{"compound": "Hf1 O4 Zr1", "space_group": "Pc", "system": "pair made of Ga replacing Hf and Ga replacing Hf (Ga_Hf–Ga_Hf), ordered alloy", "method": "r2SCAN", "remark": "the host may rearrange around Ga_Hf–Ga_Hf(0)", "metastable (0/-) charge transition level above the VBM [eV]": 1.02}
{"compound": "monoclinic HfO2", "space_group": "P21/c", "system": "In on Hf's site next to S on O's site", "method": "HSE06", "remark": "In_Hf–S_O(+7) may not be converged; a level of In_Hf–S_O may be missing", "metastable (7+/6+) charge transition level above the VBM [eV]": 1.28, "metastable (7+/6+) charge transition level below the CBM [eV]": 4.41}
{"compound": "rutile SnO2", "space_group": "P42/mnm", "system": "F on O's site next to a vacancy of O", "method": "r2SCAN", "metastable (3+/2+) charge transition level above the VBM [eV]": 1.12, "metastable (2+/+) charge transition level above the VBM [eV]": 0.96}
{"compound": "alpha-Al2O3", "space_group": "R-3c", "system": "pair made of C replacing Al and an Al monovacancy (C_Al–V_Al)", "method": "r2SCAN", "remark": "the host may rearrange around C_Al–v_Al(-7); C_Al–v_Al(-7) may not be converged", "metastable (6-/7-) charge transition level above the VBM [eV]": 6.16}
{"compound": "α-quartz GeO2", "system": "pair made of P replacing Ge and Si replacing Ge (P_Ge–Si_Ge)", "method": "HSE06", "remark": "P_Ge–Si_Ge(-1) has rearranged away from the named sites; the host may rearrange around P_Ge–Si_Ge(-1)", "metastable (0/-) charge transition level above the VBM [eV]": 4.91, "metastable (0/-) charge transition level below the CBM [eV]": 0.56}
{"compound": "zinc-blende SiGe", "system": "pair made of a Ge monovacancy and the F interstitial (V_Ge–F_i), ordered alloy", "method": "r2SCAN", "remark": "v_Ge–F_i(+1) can rearrange into a lower defect; v_Ge–F_i(0) can rearrange into a lower defect; v_Ge–F_i can rearrange into a lower defect", "metastable (+/0) charge transition level above the VBM [eV]": 0.00}
{"compound": "α-quartz SiO2", "space_group": "P3_221", "system": "pair made of an O monovacancy and an O monovacancy (V_O–V_O)", "method": "r2SCAN", "remark": "v_O–v_O(+4) may not be converged", "metastable (4+/3+) charge transition level above the VBM [eV]": 2.40}
{"compound": "zinc-blende InP", "system": "pair made of C replacing P and an In monovacancy (C_P–V_In)", "method": "r2SCAN", "remark": "C_P–v_In can rearrange into a lower defect", "metastable (-/2-) charge transition level above the VBM [eV]": 0.79, "metastable (2-/3-) charge transition level above the VBM [eV]": 0.64}
{"compound": "bixbyite In2O3", "space_group": "Ia-3", "system": "In monovacancy (V_In)", "method": "r2SCAN", "metastable (0/-) charge transition level above the VBM [eV]": 1.32, "metastable (-/2-) charge transition level above the VBM [eV]": 1.36, "metastable (2-/3-) charge transition level above the VBM [eV]": 1.23}
{"compound": "ZnTe", "space_group": "F-43m", "system": "vacancy of Zn next to a vacancy of Zn", "method": "r2SCAN", "remark": "the host may rearrange around v_Zn–v_Zn(0); v_Zn–v_Zn can rearrange into a lower defect", "metastable (0/-) charge transition level above the VBM [eV]": 0.14}
{"compound": "Ga1 In1 O4 Zn1", "space_group": "P2/m", "system": "pair made of an In monovacancy and an O monovacancy (V_In–V_O), ordered alloy", "method": "HSE06", "metastable (+/0) charge transition level above the VBM [eV]": 0.40, "metastable (+/0) charge transition level below the CBM [eV]": 2.58}
{"compound": "monoclinic Ga2O3", "system": "pair made of Ca replacing Ga and N replacing O (Ca_Ga–N_O)", "method": "HSE06", "metastable (3+/2+) charge transition level above the VBM [eV]": 1.24, "metastable (3+/2+) charge transition level below the CBM [eV]": 2.94, "metastable (0/-) charge transition level above the VBM [eV]": 2.20, "metastable (0/-) charge transition level below the CBM [eV]": 1.99}
{"compound": "zinc-blende CdTe", "space_group": "F-43m", "system": "pair made of Cl replacing Te and a Cd monovacancy (Cl_Te–V_Cd)", "method": "HSE06", "metastable (+/0) charge transition level above the VBM [eV]": 0.44, "metastable (+/0) charge transition level below the CBM [eV]": 1.07, "metastable (0/-) charge transition level above the VBM [eV]": 0.20, "metastable (0/-) charge transition level below the CBM [eV]": 1.31}
{"compound": "wurtzite ZnO", "system": "pair made of Li replacing Zn and an O monovacancy (Li_Zn–V_O)", "method": "HSE06", "metastable (+/0) charge transition level above the VBM [eV]": 2.45, "metastable (+/0) charge transition level below the CBM [eV]": 0.08, "metastable (0/-) charge transition level above the VBM [eV]": 1.99, "metastable (0/-) charge transition level below the CBM [eV]": 0.54}
{"compound": "hexagonal La2O3", "system": "pair made of Ge replacing La and N replacing O (Ge_La–N_O)", "method": "r2SCAN", "remark": "Ge_La–N_O(+5) may not be converged", "metastable (5+/4+) charge transition level above the VBM [eV]": 0.76}
{"compound": "4H-SiC", "system": "pair made of B replacing C and the F interstitial (B_C–F_i)", "method": "r2SCAN", "metastable (0/-) charge transition level above the VBM [eV]": 2.39, "metastable (-/2-) charge transition level above the VBM [eV]": 1.09}